Computed values

At the r²SCAN level, KNbN2 in P212121 shows a density of 3.59 g/cm³ and a cohesive energy of 5.22 eV/atom.